| Formula | System | Method | Remark | C 1s core-electron binding energy (CEBE) from the adsorbate-free substrate's vacuum level on a scale anchored to one measured line [eV] |
|---|---|---|---|---|
| α-cristobalite SiO2(101) with 4.9 single silanols per nm² | C atom (in C4H11O2Si; bonded to 2 H, C and Si) of the adsorbed product of the step O-Si(nPr)(OMe)2* + H2O → O-Si(nPr)(OH)(OMe)* + MeOH (earlier: Si(nPr)(OMe)3 binds at O-H and loses OMe as MeOH), coverage 0.61 per nm² | r2SCAN ΔSCF on r2SCAN+rVV10 geometries | its lab check passed, but had no case like this; the product may have lower forms | 290.00 |